DFT results

Formula & Symmetry & Functional & Remark & Specific surface energy [J m-2] \\
\hline
GeSi₂As₃ (021) surface & Cm & r2SCAN+D4 & may be polar & 0.7 \\